{"compound": "Ta₃WMo₈", "space_group": "Immm, #71", "method": "r²SCAN", "bulk resistivity times mean free path along the axis where the product is largest [×10⁻¹⁶ Ω m²]": 10.5}
{"compound": "HfZr₂CoRh₂Al₃", "space_group": "Amm2, #38", "method": "r²SCAN", "bulk resistivity times mean free path along the axis where the product is largest [×10⁻¹⁶ Ω m²]": 35.5}